Simulation summary

O2Ti-B, (001) facet, 18.8 Å film by SevenNet-0 (machine-learned potential) → γ_surf 0.36 J m-2 [experiment: O2Ti (rutile, P42/mnm): mean surface energy 2.2 J/m² (anhydrous surface)]
CuInO2 (P3m1), (11-20) surface, 8.6 Å film by PET-OMat-S (machine-learned potential) → γ_surf 0.46 J m-2